| Formula | Symmetry | Theory | net spin moment [μ_B/atom] |
|---|---|---|---|
| LiRhSe₂ (lithium rhodium selenide) | P3̄m1 | DFT-r2SCAN | 0.00 |
| Ca₂HgF₆ (calcium mercury fluoride) | P3̄m1 | r2SCAN+rVV10 | 0.00 |
| SnPO₃F | P3̄ | r2SCAN+rVV10 | 0.00 |
| Lu2BiThO4 | P4/mmm | r2SCAN+rVV10 | 0.00 |
| AlSbSe₃ | Cmc2₁ | r2SCAN+rVV10 | 0.00 |
| TaN | I41md | DFT-r2SCAN | 0.00 |
| BiGa(BO₃)₂ | C2 | DFT-r2SCAN | 0.00 |
| MgPdZn | P4/nmm | DFT-PBEsol | 0.00 |
| La₂CuFeO₆ (lanthanum copper iron oxide) | Fm3̄m | r2SCAN+U | 0.30 |
| HfSe₂S | P2₁/m | HSE06+D3 | 0.00 |
| ScZr₂TcGe₂ (scandium zirconium technetium germanide) | Immm | DFT-r2SCAN | 0.00 |
| LiScPt2 | Fm-3m | DFT-PBEsol | 0.00 |
| RhOsO₄ (rhodium osmium oxide) | Cmmm | DFT-r2SCAN | 0.00 |
| NiGe₂Se₄ | P2/m | r2SCAN+rVV10 | 0.00 |
| Na₃SbSe₃ | P2₁3 | DFT-r2SCAN | 0.00 |
| Ti₄B₄CN | R3̄m | DFT-r2SCAN | 0.00 |